DFT results

* a single Ru adatom on Cu(111) with In in a quarter of its top layer: RPBE (remark: not checked against measurements; functionals disagree on its spin; the added element's arrangement is assumed) ΔE_hop, easy direction 0.593 eV, activation energy for adatom exchange with a surface atom 0.732 eV